{"compound": "tetragonal MnNa2Se4Sn", "space_group": "I-4", "method": "PBEsol+U", "largest spin moment on one atom [μB]": 4.459}
{"compound": "tetragonal Ga4SrY", "space_group": "I-4m2", "system": "substitutional lanthanum on the strontium site, on 1 of 5 sublattice sites", "method": "r²SCAN+SOC", "remark": "doubtful: it includes the strain energy of another functional's geometry", "substitution energy [eV]": -0.87}
{"compound": "tetragonal CaCsF2H", "space_group": "P4/mmm", "system": "substitutional strontium on the cesium site, on 1 of 8 sublattice sites", "method": "LDA", "remark": "doubtful: it includes the strain energy of another functional's geometry", "substitution energy [eV]": 1.58}
{"compound": "FeGa5", "space_group": "I4/mcm", "system": "Zn substituting for Ga (2-fold site), 1 in 20", "method": "WC", "remark": "doubtful", "net spin moment of the cell [μB]": 2.755}
{"compound": "monoclinic Al6As5P", "space_group": "C2", "method": "HSE06", "calculated band gap [eV]": 2.02}
{"compound": "monoclinic ordered Ba2C2Br0.5Cl0.5", "space_group": "C2", "method": "HSE06", "remark": "doubtful: it includes the strain energy of another functional's geometry", "formation energy [eV per atom]": -0.83}
{"compound": "triclinic BrCl5KNa2Y", "space_group": "P1", "method": "PBEsol", "remark": "doubtful", "hole mass (harmonic mean over directions) [m_e]": 2.918}
{"compound": "tetragonal CoCu4Ni3", "space_group": "P-4m2", "method": "BEEF-vdW", "density of states within about 0.4 eV of the Fermi level [states/eV per atom]": 1.020, "spin polarisation near the Fermi level [%]": -55.51, "largest spin moment on one atom [μB]": 1.602}
{"compound": "cubic BCo6Ta2", "space_group": "Fm-3m", "system": "substitutional nitrogen on the boron site, on 1 of 4 sublattice sites", "method": "PBEsol", "density of states within about 0.4 eV of the Fermi level [states/eV per atom]": 0.582, "net spin moment of the cell [μB]": 0.000, "largest spin moment on one atom [μB]": 0.000}
{"compound": "Rb3BiF6", "space_group": "R3", "system": "neutral Rb vacancy (site 3 of 3), 30-atom cell, from the pure elements", "method": "HSE06", "formation energy [eV]": 4.71}
{"compound": "ordered ZrS0.5Se1.5", "system": "substitutional arsenic on the selenium site (site 3 of 3) in a sheet, on 1 of 18 sublattice sites", "method": "r2SCAN", "remark": "doubtful", "work function [eV]": 6.19}
{"compound": "trigonal Ag8Cu", "space_group": "P-3m1", "system": "neutral vacancy on the copper sublattice, 36-atom supercell, Ag-rich conditions", "method": "PBEsol", "formation energy [eV]": 1.10}